Calculated properties

Cr0.75Co0.25Si (P213), random-alloy phase / DFT-r2SCAN / alloy formation energy relative to the end members: 37.3 meV per atom / Ω (regular solution model): 0.398 eV per shared site / net spin magnetic moment per atom: 0.09 μB per atom / volumetric mass density: 5.74 g/cm³ / (V − V_Vegard)/V_Vegard: -0.2 %
wurtzite ZnO (P63mc), Sn(Zn)-Sn(Zn) complex / DFT-HSE06 (remark: at or just beyond a band edge in HSE06) / trap level E_t − E_v (0/2+): 2.67 eV / trap depth E_c − E_t (0/2+): -0.14 eV
Al2Si2O7 (C2/c), Nd on Al's site / r²SCAN with HSE06 band edges (remark: further charges may be stable; 4f levels left out) / trap level E_t − E_v (0/+): 1.75 eV / trap depth E_c − E_t (0/+): 5.44 eV / trap level E_t − E_v (2-/0): 6.30 eV / trap depth E_c − E_t (2-/0): 0.89 eV
C20H14N2O2 (P-1) / r²SCAN+rVV10 with HSE06 band edges / p-type limit of E_F − E_V: 1.24 eV
YOF (Pnma), point defect H(i), under the most favorable growth conditions for the defect / r²SCAN with HSE06 band edges / defect formation energy of the +1 charge state for E_F at the valence band edge: -1.68 eV / defect formation energy of the -1 charge state for E_F at the valence band edge: 5.72 eV
Se2S (C2), point defect Va(S) / r²SCAN+rVV10 with HSE06 band edges (remark: From another starting structure this defect rearranged the whole cell, so a lower form exists, its energies are upper limits, and its levels may be wrong) / N_unpaired (q = +1): 1 / N_unpaired (q = 0): 0.00 / N_unpaired (q = -1): 1 / N_unpaired (q = -2): 0.00
rutile GeO2 (P42/mnm), As on Ge's site next to N on O's site / DFT-HSE06 (remark: As_Ge–N_O(+6) may not be converged; As_Ge–N_O(+4) has rearranged away from the named sites; As_Ge–N_O(+4) may not be converged; the host may rearrange around As_Ge–N_O(+6)) / trap level E_t − E_v (4+/6+): 0.08 eV / trap depth E_c − E_t (4+/6+): 3.66 eV
kyanite-type Al2GeO5 (P-1), point defect Ge(Al), 2i site at (0.04, 0.32, 0.3) / DD-RSH-CAM / trap level E_t − E_v (-/+): 6.66 eV / trap depth E_c − E_t (-/+): 1.46 eV
(011)-oriented BeGeAsP surface (I212121), terminated by a half layer of As, with Ge beneath, from the bulk band edges / DFT-r2SCAN / CBM depth below vacuum: 3.99 eV
NaCl-type NdP / DFT-r2SCAN / enthalpy of formation: -1.79 eV/atom
LiGeSe2 (P-1), point defect S(Se), Wyckoff position 2i (0.24, 0.02, 0.75), at the chemical potential limit that most favours the defect / r²SCAN with HSE06 band edges / formation energy with the Fermi level at midgap: 0.12 eV
baddeleyite-type HfO2, C(O)-Ti(Hf) complex / DFT-HSE06 / binding energy of the complex (isolated defects minus complex) for (C(O)–Ti(Hf))•••• from C(O)•••• + Ti(Hf)×: 0.77 eV / binding energy of the complex (isolated defects minus complex) for (C(O)–Ti(Hf))•• from C(O)•• + Ti(Hf)×: 1.74 eV / binding energy of the complex (isolated defects minus complex) for (C(O)–Ti(Hf))′′ from C(O)′′ + Ti(Hf)×: 0.70 eV
(101)-oriented AgAlSeS surface (I212121), Se-terminated, with Al beneath, from the bulk band edges / DFT-HSE06 / valence band maximum below the vacuum level: 6.64 eV
α-Cu2P2O7 / DFT-r2SCAN / total magnetic moment per atom: 0.00 μB per atom
BaMo4O8(PO4)2 (I-42m), Y on Ba's site / DFT-HSE06 (remark: further charges may be stable) / trap level E_t − E_v (0/+): 2.08 eV / trap depth E_c − E_t (0/+): 1.13 eV / trap level E_t − E_v (-/0): 2.85 eV / trap depth E_c − E_t (-/0): 0.36 eV
(001)-oriented CrH16C8O2Br2 surface (P-1), terminated by a half layer of H, with a half layer of H and C beneath / r²SCAN+rVV10 / γ_surf: 0.13 J m-2
BiRuSbO6 (P-31c), (0001) surface, ending in half a plane of Bi over 3 O, from the bulk band edges / DFT-HSE06 / CBM depth below vacuum: 3.27 eV
CsBa2Ta3O10 (P4/mmm), La on Ba's site / DFT-HSE06 / trap level E_t − E_v (0/+): 3.38 eV / trap depth E_c − E_t (0/+): 0.00 eV
(110)-oriented AgCuIn2Te2Se2 surface (C2), Ag-terminated, with Se beneath, from the bulk band edges / DFT-HSE06 / CBM depth below vacuum: 4.62 eV
Pt2Si (I4/mmm), dilute Co solute / DFT-r2SCAN (remark: it replaces Pt) / solution energy referenced to the solute chemical potential at saturation: 0.18 eV / solute relaxation volume: -4.6 Å³ per solute atom / μ_solute: 1.0 μ_B
bixbyite In2O3 (Ia-3), Zn(In)-Zr(In) complex / DFT-HSE06 / binding energy of the complex (isolated defects minus complex) for Fermi level in the middle of the gap: 0.48 eV / binding energy of the complex (isolated defects minus complex) for Fermi level at the conduction band minimum: 0.48 eV / binding energy of the complex (isolated defects minus complex) for neutral pair from neutral constituents: 2.27 eV
GaAlTe3 (Cc), point defect Mg(Ga) / r²SCAN+rVV10 with HSE06 band edges / trap level E_t − E_v (-/0): 0.04 eV / trap depth E_c − E_t (-/0): 1.36 eV
Ta5Sb4 (I4/m), (110) surface, ending in Sb over Ta / DFT-r2SCAN / WF: 4.04 eV
antifluorite Be2C, point defect Ga(Be), under the most favorable growth conditions for the defect / r²SCAN with HSE06 band edges / formation energy with the Fermi level at midgap: 3.05 eV